Simulation summary

Ir6La12Ru (R-3) / r²SCAN / (ρλ)_max (worst transport axis) 47.8 ×10⁻¹⁶ Ω m²
CaFeSn3 (I4mm) / r²SCAN / (ρλ)_max (worst transport axis) 24.5 ×10⁻¹⁶ Ω m² / degree of transport spin polarisation 44 %
GaPd3Sc4 (R-3m) / r²SCAN / (ρλ)_max (worst transport axis) 16.8 ×10⁻¹⁶ Ω m²
AlTc2 (I4/mmm) / r²SCAN / (ρλ)_max (worst transport axis) 12.8 ×10⁻¹⁶ Ω m²
AlMgSr (C2/m) / r²SCAN / (ρλ)_max (worst transport axis) 35.4 ×10⁻¹⁶ Ω m²
AuCuHf4 (P4/mmm) / r²SCAN / (ρλ)_max (worst transport axis) 39.4 ×10⁻¹⁶ Ω m²
Ba2SiZn5 (Cmcm) / r²SCAN / (ρλ)_max (worst transport axis) 42.3 ×10⁻¹⁶ Ω m²
Ag2GaSr4 (R-3m) / r²SCAN / (ρλ)_max (worst transport axis) 30.4 ×10⁻¹⁶ Ω m²
CaCu2Mg4 (Cmmm) / r²SCAN / (ρλ)_max (worst transport axis) 11.3 ×10⁻¹⁶ Ω m²
CrO6OsTl (P312) / r²SCAN / (ρλ)_max (worst transport axis) 70.1 ×10⁻¹⁶ Ω m²
Ga3Ni2Sc3 (P-62m) / r²SCAN / (ρλ)_max (worst transport axis) 25.8 ×10⁻¹⁶ Ω m²
Ba3Pt2Bi7 (P2/m) / r2SCAN+rVV10 / (ρλ)_max (worst transport axis) 39.0 ×10⁻¹⁶ Ω m²
ordered V2Ga0.5Al0.5 (P4/mmm) / r²SCAN / (ρλ)_max (worst transport axis) 78.3 ×10⁻¹⁶ Ω m²
Hf2BTe (R-3m) / r²SCAN / (ρλ)_max (worst transport axis) 119 ×10⁻¹⁶ Ω m²
ordered Sr0.75Ca0.25Rh2 (R3m) / r²SCAN / (ρλ)_max (worst transport axis) 16.3 ×10⁻¹⁶ Ω m² / degree of transport spin polarisation 41 %
Ca2Pd2Sr3 (C2/m) / r²SCAN / (ρλ)_max (worst transport axis) 60.0 ×10⁻¹⁶ Ω m²
CMn2Si2Y (P4/mmm) / r²SCAN / (ρλ)_max (worst transport axis) 25.7 ×10⁻¹⁶ Ω m²
Ag5BiSe5 (C2/m) / r²SCAN / (ρλ)_max (worst transport axis) 39.5 ×10⁻¹⁶ Ω m²
HfMo2Ta (P4/mmm) / r²SCAN / (ρλ)_max (worst transport axis) 5.85 ×10⁻¹⁶ Ω m²
As3C3Ta4Ti2 (C2/c) / r²SCAN / (ρλ)_max (worst transport axis) 22.3 ×10⁻¹⁶ Ω m²
Au6Y2Zn (P-3m1) / r²SCAN / (ρλ)_max (worst transport axis) 15.9 ×10⁻¹⁶ Ω m²
BaPtSn2 (Cmcm) / r²SCAN / (ρλ)_max (worst transport axis) 36.6 ×10⁻¹⁶ Ω m²
Y2RhCu2 (C2/m) / r²SCAN / (ρλ)_max (worst transport axis) 26.1 ×10⁻¹⁶ Ω m²
Al4FeNi2 (R-3m) / r²SCAN / (ρλ)_max (worst transport axis) 40.5 ×10⁻¹⁶ Ω m²
Sc6FeS2 (P-62m) / r²SCAN / (ρλ)_max (worst transport axis) 49.7 ×10⁻¹⁶ Ω m² / degree of transport spin polarisation 1 %
Ba2CaPd9 (R-3m) / r²SCAN / (ρλ)_max (worst transport axis) 33.1 ×10⁻¹⁶ Ω m² / degree of transport spin polarisation -1 %
AlSc6Te2 (P-62m) / r²SCAN / (ρλ)_max (worst transport axis) 63.3 ×10⁻¹⁶ Ω m² / degree of transport spin polarisation 24 %
CuNi3Rh2 (Fddd) / r²SCAN / (ρλ)_max (worst transport axis) 13.1 ×10⁻¹⁶ Ω m² / degree of transport spin polarisation 35 %
In4Ir2Y3 (P-6) / r²SCAN / (ρλ)_max (worst transport axis) 38.6 ×10⁻¹⁶ Ω m²
PdTiZr (Amm2) / r²SCAN / (ρλ)_max (worst transport axis) 31.3 ×10⁻¹⁶ Ω m² / degree of transport spin polarisation 4 %
OSc2YZr (P4/mmm) / r²SCAN / (ρλ)_max (worst transport axis) 22.3 ×10⁻¹⁶ Ω m² / degree of transport spin polarisation -17 %
Ca2In2La2N (I41/amd) / r²SCAN / (ρλ)_max (worst transport axis) 132 ×10⁻¹⁶ Ω m²